Computed values

## a-Si:H with 10 at.% H (H12Si108 model), reaction Si-H + H2O → Si-OH + H2 of one molecule with one Si-H bond, at one 1.5 Å bond picked as typical, with the attacked Si bonded to 2 H and 2 Si, and the leaving H to 1 Si
transition-state theory on r2SCAN+rVV10 results
remark: not checked against measurements; a learned potential made the glass; some cells of the glass have a lower form; may be several orders of magnitude too high; no tunnelling or back reaction
log₁₀ k_eff (effective rate per bond in s⁻¹, equilibrium with 1 bar gas, 25 °C): -15.9

## ZrO2 in non-crystalline form, reaction Zr-O + H2 → Zr-H + H-O of one molecule with one Zr-O bond, at one 2.16 Å bond selected for low product energy, attacked Zr coordinated by 6 O, leaving O by 3 Zr, Zr–O–Zr angles of 101° and 102° to the breaking bond
transition-state theory on r2SCAN+rVV10 results
remark: not checked against measurements; a learned potential made the glass; other bonds change too; may be several orders of magnitude too high; the search is unsure in glasses with a metal; the attacked bond doesn't fully break; includes a lasting rearrangement of the glass; no tunnelling or back reaction
log₁₀ k_eff (effective rate per bond in s⁻¹, equilibrium with 1 bar gas, 25 °C): -15.8

## borophosphosilicate glass with three B and two P to 14 Si (modelled as Si28B6P4O75), reaction P-O + H2O → P-OH + H-O of one molecule with one P-O bond, at one 1.56 Å bond picked as typical, with the attacked P bonded to 4 O, and the leaving O to 1 P and 1 Si at an angle of 151° to the bond
transition-state theory on r2SCAN+rVV10 results
remark: not checked against measurements; the glass is a bond-switching model; other bonds change too; the highest of 2 saddles; the H passes by way of another atom; a higher saddle may lie on the way; no tunnelling or back reaction
log₁₀ k_eff (effective rate per bond in s⁻¹, equilibrium with 1 bar gas, 400 °C): -4.2
log₁₀ k_eff (effective rate per bond in s⁻¹, equilibrium with 1 bar gas, 900 °C): -0.2